PBEsol predicts that TiVO4 in P21 has a mean distance from V to its 6 nearest neighbours of 1.912 Å.
PBEsol gives NbWVTiO₈ in #47 a mean distance from V to its 6 nearest neighbours of 1.963 Å.
PBEsol predicts that NbV₂Te₆ in #12 has a mean distance from V to its 6 nearest neighbours of 2.671 Å.
PBEsol gives NbHf2VO8 in C222 a mean distance from V to its 6 nearest neighbours of 2.012 Å.